Simulation summary

r2SCAN run on RuAl [Pm-3m], Mn on Al's site, CsCl type structure, 108-site supercell (remark: not checked against measurements; the lone Mn would take another site where the host is poor in Ru) finished: site preference energy relative to Mn on the Ru site, in the Ru-rich limit = 0.58 eV